{"compound": "Ta2O5(010)", "space_group": "Pmmn", "system": "13.1-Å-thick slab", "method": "HSE06@PBE", "ionization energy [eV]": 6.83}
{"compound": "PbCa2F6(10-10)", "space_group": "P-3m1", "system": "6.8-Å-thick slab", "method": "DFT (PBEsol)", "ionization energy [eV]": 6.85}